DFT results

| crystal | symmetry | case | method | result |
|---|---|---|---|---|
| LaThN2 | R-3m | (10-14) surface | DFT-PBE | work function 1.73 eV |
| Cu4S4Sr7 | No. 164 | - | DFT-PBE | formation energy -1.18 eV per atom |
| A-type O3Pr2 | No. 164 | (0001) face | DFT (r2SCAN) | surface energy 0.93 J/m² |
| full-Heusler BiPd2Y | - | - | r2SCAN+rVV10 | density 10.52 g/cm³; energy above competing phases 95 meV/atom; cohesive energy 4.72 eV/atom; states at Fermi level 0.27 per eV per atom |